Calculated properties

Task: estimate the PBEsol result for the Ti overlayer separated from the (110) face of GaP by 2 silicon planes.
Answer: log10 of the midgap density of states 13.76 per eV and cm² and work per unit area to separate the interface into two free surfaces 2.89 J m⁻²

Q: What does PBEsol give for Ir/MgSe(3 ML)/InP(110)?
A: The log10 of the midgap density of states is 12.35 per eV and cm² and the work per unit area to separate the interface into two free surfaces is 1.09 J m⁻².

Task: estimate the PBEsol result for a junction with 3 atomic layers of MgS sandwiched between Ti and Si(110).
Answer: log10 of the midgap density of states 12.85 per eV and cm² and work per unit area to separate the interface into two free surfaces 1.45 J m⁻²

Task: estimate the PBEsol result for Au/ZnS(2 ML)/GaP(110).
Answer: log10 of the midgap density of states 13.25 per eV and cm²

Task: estimate the PBEsol result for a junction with 3 atomic layers of GaP sandwiched between Al and Si(110).
Answer: log10 of the midgap density of states 13.40 per eV and cm² and work per unit area to separate the interface into two free surfaces 2.10 J m⁻²

Q: What does PBEsol give for Au on H on 2-plane Si on GaP(110)?
A: The log10 of the midgap density of states is 13.46 per eV and cm² and the work per unit area to separate the interface into two free surfaces is 0.796 J m⁻².

Q: What does PBEsol give for Ca on 1-plane MgS on InP(110)?
A: The log10 of the midgap density of states is 14.01 per eV and cm² and the work per unit area to separate the interface into two free surfaces is 1.20 J m⁻².

Q: What does PBEsol give for Rh/ZnSe(2 ML)/GaP(110)?
A: The log10 of the midgap density of states is 13.23 per eV and cm² and the work per unit area to separate the interface into two free surfaces is 0.862 J m⁻².

Q: What does PBEsol give for Ti on 3-plane ZnS on GaP(110)?
A: The log10 of the midgap density of states is 13.08 per eV and cm².

Task: estimate the PBEsol result for Au/BeTe(3 ML)/GaAs(110).
Answer: log10 of the midgap density of states 13.55 per eV and cm²

Task: estimate the PBEsol result for Zn on P on 2-plane ZnS on Si(110).
Answer: log10 of the midgap density of states 13.37 per eV and cm² and work per unit area to separate the interface into two free surfaces 1.31 J m⁻²

Q: What does PBEsol give for Zn/As/2-layer Si/GaP(110)?
A: The log10 of the midgap density of states is 13.61 per eV and cm² and the work per unit area to separate the interface into two free surfaces is 0.972 J m⁻².